Computed values

Q: What does rev-vdW-DF2 give for Si2H6* → 2 SiH3* on Cl-precovered Ru(0001) (5.9 Cl/nm²) (1.02 nm² of surface per periodic cell) (remark: not checked against measurements; an adsorbate has partly split; it may split as it lands)?
A: The reaction energy (each species adsorbed separately) is -0.85 eV.

Q: What does r2SCAN+rVV10//rev-vdW-DF2 give for CHNH_ads → CNH_ads + H_ads on aluminum-terminated Ni2Al3(10-11) (remark: not checked against measurements)?
A: The reaction energy (each species adsorbed separately) is 0.85 eV.

Task: estimate the optB88-vdW//rev-vdW-DF2 result for the reaction Al(C2H5)2(acac)* → Al(C2H5)(acac)* + C2H5* on Al-terminated NiAl(100) (acac: acetylacetonate) (remark: this method puts whole depositions too far uphill).
Answer: reaction energy (each species adsorbed separately) -0.81 eV

Task: estimate the r2SCAN+rVV10 result for the ligand transfer Cl* + Zn(CH3)2 → CH3* + ZnCl(CH3), which hands CH3 to a top Hf atom (originally bonded to 4 O and 3 Cl) on chlorinated m-HfO2(-111), Cl areal density 9.2 × 10¹⁴ cm⁻² (simulation cell with a 1.31 nm² cross-section parallel to the surface) (remark: not checked against measurements; a far lower form of the product probably exists; includes the strain of a crowded layer).
Answer: reaction energy (from the separated reactants to the adsorbed products, before desorption) 0.49 eV